Zn8S3Se2Te3 [Pm], Vac_{Te}^0 center (site 2 of 3), 32-atom cell, from the pure elements by LDA (remark: doubtful: it includes the strain energy of another functional's geometry) → defect formation energy 3.5 eV